ordered Ge0.5Si2.5N4 (R-3m), antimony at the silicon position (SbSi) (4-fold site), 1 of 20 replaced / PW91 / net spin moment of the cell 0.926 μB / largest spin moment on one atom 0.219 μB
Fe3GaO6 (R3), Pb substituting for Ga, 1 in 4 / PBE / net spin moment of the cell 19 μB / largest spin moment on one atom 3.782 μB
RuZrO4 (Cmmm), bismuth at the ruthenium position (BiRu), 1 of 4 replaced / r²SCAN (remark: doubtful: the moment doesn't fit the electron count, so bands are partly filled on this k-mesh) / net spin moment of the cell 2.693 μB / largest spin moment on one atom 1.285 μB
carbon (C) (I41/amd), neutral single vacancy (VC), -1% biaxial strain in the (001) plane, 32-atom supercell / PBEsol / net spin moment of the cell 2 μB / largest spin moment on one atom 0.253 μB